Within RPBE-D3//r2SCAN+rVV10, NH2 adsorbed on GaN(0001), with three Cl for every four top Ga atoms (coverage 0.95 per nm², intact) (remark: not checked against measurements; distant slab atoms move, so it may depend on the cell's size; the slab has an unscreened polarization field) is found to have an adsorption energy (negative if bound) of -1.45 eV.

Within PBEsol on HSE06 geometries, Os on Ti's site in tetragonal SrTiO3 [I4/mcm] (charge +1, spin 3/2, about C1 symmetry, nucleus: O with 1 Os at 1.95 Å, 1 Ti at 1.98 Å and 2 Sr at 2.70 Å, 1.95 Å from the atom with the most spin, mean of 2 alike) (remark: some of the distortion may be the host's own) is found to have an isotropic hyperfine parameter a for ¹⁷O of 0.12 MHz, an anisotropic part b of the ¹⁷O hyperfine interaction (A∥ = a_iso + 2b) of 2.99 MHz, an electric quadrupole interaction constant eQV_zz/h of O-17 of -3.30 MHz and an atomic spin population (Voronoi partitioning) of 0.133 electrons.

The band of the bend of OH bonded to two Zn (the lower in wavenumber of 2 such; one mode per cell) at the reacting site before the step O-H* + O-ZnEt* → (O)2Zn* + C2H6 (earlier: ZnEt2 binds at O-H and loses Et as C2H6) on OH-terminated amorphous InGaZnO₄ (6.9 OH nm⁻²) (computational cell 1.2 nm² in area) was studied in DFT (PBEsol) (remark: not checked against measurements; one small patch, and a learned potential made the glass; less sure, as it couples to atoms that were held; rough, from few k-points), where its in-plane infrared intensity I_x + I_y per cell equals 96 km/mol.

The band of the skeletal bend at C bonded to Ni and O (mixed with the skeletal bend at Ni bonded to three C and three Rh; 2 modes per cell) at the reacting site after the step Ni(CO)4 → Ni(CO)3* + CO* on bare Rh(111) (1.0 nm² cell) was studied in rev-vdW-DF2 (remark: such values missed their lab check in r2SCAN+rVV10; the product may have lower forms), where its intensity-weighted band center in the harmonic approximation equals 394 1/cm.